Simulation summary

C18H16O4 [P-1] by r²SCAN+rVV10 => C–H nearest-neighbor distance 1.08 angstrom, C–O nearest-neighbor distance 1.21 angstrom, nearest-neighbour spacing d(C–C) 1.38 angstrom
Sr4In3Si [Pmm2] by r2SCAN => shear elastic modulus 21.6 GPa, elastic modulus (E) 53.0 GPa, Poisson's ratio σ 0.23, theoretical density 4.41 g cm⁻³, B 32.5 GPa, elastic anisotropy (universal index) 0.49
Sr2NiIr3Ge4 [P-4m2] by r2SCAN => net spin moment with SOC 0.10 μB per formula unit
La2Ni4GaSb3 [P-4m2] by r2SCAN => number of 5p electrons per antimony atom in filled states 3.5, normalized first moment of the occupied Sb 5p projected density of states about E_F -3.68 eV
Ti4MoPd3 [P4/mmm] by r2SCAN => volume per atom 15.7 A^3/atom
Ti7Al6 [R-3m] by r2SCAN => L* value 80, a* 1, CIELAB yellow-blue coordinate b* 5, CIELAB chroma 5
TlEu(CO3)2 [C2/c] by HSE06 => calculated E_g 2.16 eV
MgV2Se4 [C2/m] by r2SCAN => 11 component of the elastic stiffness tensor in Voigt notation 109 GPa, 12 component of the elastic stiffness tensor in Voigt notation 30.1 GPa, 13 component of the elastic stiffness tensor in Voigt notation 35.4 GPa, 22 component of the elastic stiffness tensor in Voigt notation 136 GPa, 23 component of the elastic stiffness tensor in Voigt notation 42.8 GPa, 33 component of the elastic stiffness tensor in Voigt notation 121 GPa
Rh2IrPt9 [P4/mmm] by r2SCAN => ρ × λ (worst axis) 5.19 ×10⁻¹⁶ Ω m², current spin polarisation P -11 %
Cs3KAs2O5 [Cm] by r2SCAN => volume per atom 24.2 A^3/atom
Ag6ZnSn [P-1] by r2SCAN => N(E_F) 0.25 per eV per atom
CsTl5O8 [C2/m] by r2SCAN => enthalpy of formation -0.85 eV/atom
Sc4SiAsSe2 [P2/m] by r2SCAN => principal EFG component V_zz at the Si site 0.26 ×10²¹ V/m², asymmetry parameter of the electric field gradient at Si 0.77, principal EFG component V_zz at the As site 0.25 ×10²¹ V/m², asymmetry parameter of the electric field gradient at As 0.64, modulus of the arsenic nuclear quadrupole coupling e²Qq/h 1.90 MHz, highest nuclear quadrupole resonance frequency of arsenic 1.01 MHz
CeZnGe [P63/mmc] by r2SCAN => theoretical density 6.91 g cm⁻³
SrW2Si2C [P4/mmm] by r2SCAN => avg. Bader vol. (Sr) 16.6 Å3, avg. Bader vol. (W) 16.2 Å3, avg. Bader vol. (Si) 19.3 Å3, avg. Bader vol. (C) 11.5 Å3
BaTi8O16 [C2/c] by r²SCAN+U => bandgap pressure coefficient α_P -12.2 meV/GPa, calculated volume deformation potential of the band gap a_V 1.57 eV, volume scaling exponent of the magnetic moment -0.02, B 129 GPa
Mg5Zn3 [I4/mcm] by r2SCAN => reflectance at 450 nm 87 %, reflectance at 550 nm 86 %, reflectance at 633 nm 86 %, reflectance at 650 nm 86 %
UNiGe [Pnma] by r2SCAN => U 6d PDOS at E_F (states/eV/U atom) 0.33, U 5f PDOS at E_F (states/eV/U atom) 1.27, Ni 3d PDOS at E_F (states/eV/Ni atom) 0.28, Ge 4s PDOS at E_F (states/eV/Ge atom) 0.004, Ge 4p PDOS at E_F (states/eV/Ge atom) 0.085
AgGaMo2O8 [P-3m1] by r2SCAN => valence-band separation E_v1 − E_v2 0.00 eV
Hf4In2CN [P-3m1] by r2SCAN => number of 5d electrons per hafnium atom in filled states 2.8, normalized first moment of the occupied Hf 5d projected density of states about E_F -2.93 eV, number of 5s electrons per indium atom in filled states 1.1, normalized first moment of the occupied In 5s projected density of states about E_F -5.76 eV, number of 5p electrons per indium atom in filled states 2.2, normalized first moment of the occupied In 5p projected density of states about E_F -2.92 eV
Ag3Au2Zn2 [Immm] by r2SCAN => incompressibility 112 GPa
C10H9AgF3N3O3S [P-1] by r²SCAN+rVV10 shifted to the HSE06 gap => refractive index extrapolated to infinite wavelength 1.66, ε_∞ 2.74, real part of the complex refractive index at 589 nm 1.68, long-wavelength refractive-index anisotropy 0.213, birefringence Δn at 589 nm 0.231, Abbe number V_d 39
La2RhPt3As4 [P-4m2] by r2SCAN => N(E_F) 0.37 per eV per atom
W3Ni2N [P4132] by r2SCAN => unscreened Drude plasma frequency ħω_p 1.57 eV, α_s (opaque sample) 39 %, light transmittance τ_v of a 10 nm layer 14 %, average interband ε₂ between 800 and 2500 nm 51
CuInGeS4 [I-4] by r2SCAN => valence-band separation E_v1 − E_v2 0.00 eV
Ni5GeSb [P4/mmm] by r2SCAN => abs. cross section per particle volume (small sphere in water, 400–700 nm) 20 μm²/μm³, abs. cross section per particle volume (small sphere in water, 700–1350 nm) 4.6 μm²/μm³
BaSnS2 [Pmc21] by r²SCAN+rVV10 => valence-band separation E_v1 − E_v2 0.10 eV
Nb2F5 [Im-3m] by r2SCAN => depth of the opposite-spin VBM below the overall VBM 1.10 eV, width of the fully spin-polarized energy window above the CBM 0.91 eV
CrMnZn [Imm2] by r2SCAN => enthalpy of formation -0.08 eV/atom
Sn3(PO4)F3 [R3] by r2SCAN => avg. Bader vol. (Sn) 26.3 Å3, avg. Bader vol. (P) 2.8 Å3, avg. Bader vol. (O) 15.7 Å3, avg. Bader vol. (F) 15.6 Å3
MgZrCuAu [F-43m] by r2SCAN => enthalpy of formation -0.42 eV/atom
KCdPdCl6 [C2] by HSE06 => highest Pd on-site moment magnitude within atom-centered spheres 0.56 Bohr magnetons, highest Cl on-site moment magnitude within atom-centered spheres 0.14 Bohr magnetons